the Li-Ti-Rh-Sn compound LiTiRhSn [F-43m] was studied in LDA, where its heat of formation equals -0.7 eV/atom.